Computed values

Ta4GeSi, (101) film, thickness ≈ 8 Å, Ti substituted for the outermost Ge by DFT (PBEsol) → work function φ 4.0 eV
intermetallic BaLa3(11-20) surface in R-3m, 11.2 Å thick film by HISS+SOC → work function φ 2.6 eV